cubic perovskite KZnF3 (space group Pm-3m), -2.4% uniaxial strain along [001], other dimensions held by MACE-MPA-0 (machine-learned potential) -> energy relative to the unstrained structure 3.079 meV/atom, stress along the uniaxial loading direction (positive for tension) -3.017 GPa
trigonal C₂SiTa (space group P3m1, trigonal), in the unit cell of VSiC₂ by rSCAN -> DOS near EF (about ±0.2 eV) 0.238 states/eV per atom
orthorhombic Co₃Fe₄Pt (space group Cmmm, orthorhombic) by MACE-MPA-0 (machine-learned potential) -> mean atomic volume 12.3 Å3/atom
InGa4AsSb4 (space group R3m) by AM05 -> calculated band gap Eg 0.00 eV
monoclinic AlIn₂N₄Sc (space group Cm, monoclinic) by PET-OMat-S (machine-learned potential) (remark: without LO-TO splitting) -> highest phonon wavenumber at q = 0 (without LO–TO splitting) 622 cm⁻¹
ZrMoSe2Te2, sheet, on the lattice of ZrVSe2Te2 by GGA-PBE (remark: doubtful) -> WF 4.64 eV
B1 LaS by PW91 -> DOS near EF (about ±0.2 eV) 0.577 states/eV per atom, average Fermi velocity 6.991 10⁵ m/s, Voigt–Reuss–Hill shear modulus 40.38 GPa, aggregate Young's modulus Y (VRH) 103.8 GPa, elastic stiffness constant C11 192.7 GPa, elastic stiffness constant C12 24.45 GPa
tetragonal Al₂In (space group I4/mmm, tetragonal), under 8 GPa by GGA-PBEsol (remark: doubtful) -> average Fermi velocity 11.75 10⁵ m/s
SeTeZr, 2D sheet by HSE -> calculated band gap Eg 0.97 eV
ferroelectric LiNbO3 (space group R3c), +1.2% uniaxial strain along [0001] by GGA-PBE -> average lateral strain -0.288 %
rhombohedral C₅Si₄Sn (space group R3m, rhombohedral), +2.4% biaxial strain parallel to (112̄0) by GGA-PBEsol -> harmonic mean of the directional hole effective masses 0.571 m0, energy relative to the unstrained structure 19.05 meV/atom, mean in-plane normal stress in the tension-positive convention 10.86 GPa
tetragonal BO₄V (space group I4̄, tetragonal) by GGA-PBE (remark: doubtful) -> harmonic mean of the directional hole effective masses 2.210 m0
cubic O₃W (space group Pm3̄m, cubic), -2.4% strain applied along the [111] axis by GW (G0W0@PBEsol) -> calculated direct gap Eg,dir 2.196 eV [lab value: unstrained O3W (P21/c): smallest direct gap = 3.5 eV (direct optical gap, photoelectrochemical)]
tetragonal CaEu (space group P4/mmm, tetragonal) by SevenNet-0 (machine-learned potential) (remark: not the ground state) -> Voigt–Reuss–Hill shear modulus 7.07 GPa, aggregate Young's modulus Y (VRH) 18.52 GPa, elastic stiffness constant C11 27.00 GPa, elastic stiffness constant C12 7.95 GPa, elastic stiffness constant C13 13.65 GPa, elastic stiffness constant C33 22.48 GPa
orthorhombic HNaO, sheared by +1.8% between the [100] and [010] axes by GGA-PBE -> calculated direct gap Eg,dir 2.851 eV
trigonal Mo₂Se₃Te₅W₂ (space group P3m1, trigonal) by optB88-vdW (remark: doubtful: it includes the strain energy of another functional's geometry) -> formation energy from the elements -0.23 eV atom⁻¹
FePt2Ni (space group Cmmm), -1% biaxial strain in the (001) plane by GGA-PBE -> magnetic moment per atom 0.00 μB/atom
tetragonal CNNbZr (space group P4/mmm, tetragonal) by GGA-PBEsol -> elastic stiffness constant C13 104.8 GPa, elastic stiffness constant C33 702.4 GPa, elastic stiffness constant C44 159.6 GPa, polycrystalline Poisson's ratio ν (Hill average) 0.229, isotropic aggregate VP 8.405 km/s, transverse elastic wave velocity in the polycrystal 4.986 km/s
monoclinic Cd₃S₅Se₃Zn₅ (space group Cm, monoclinic) by GGA-PBE -> formation energy from the elements -0.69 eV atom⁻¹
monoclinic AlLuO₈Ta₂ (space group P2, monoclinic) by GGA-PBE (remark: doubtful: it includes the strain energy of another functional's geometry) -> formation energy from the elements -3.06 eV atom⁻¹
NbVO4 (space group I41md) by SevenNet-0 (machine-learned potential) -> lowest zone-centre optic mode frequency (negative when imaginary) -65.58 cm⁻¹
rhombohedral GaO₆Ti₃ (space group R3, rhombohedral) by GGA-PBEsol -> unit cell dimension a 5.055 Å, c-axis length 13.79 Å, crystallographic density Dx 5.049 g/cc, average nearest-neighbor distance 1.959 Å
monoclinic O₈ScTa₂Y (space group P2, monoclinic), (010) in-plane biaxial strain of +1.5%, no out-of-plane cell relaxation by r²SCAN -> mean in-plane normal stress in the tension-positive convention 6.166 GPa
trigonal CNTa₂ (space group P3m1, trigonal), -3% biaxial strain parallel to (0001) by r²SCAN -> unit cell dimension a 3.154 Å, c-axis length 6.040 Å, crystallographic density Dx 12.38 g/cc, average nearest-neighbor distance 2.031 Å, minimum distance from C to its nearest neighbors 2.040 Å, longest C bond length in the first coordination shell 2.056 Å